DFT (PBEsol) gives In3Ga2P2As3 (No. 160) a bulk modulus K of 64 GPa.
DFT (PBEsol) gives Eu2SeS (No. 123) an average volume per atom of 24.9 Å³ per atom.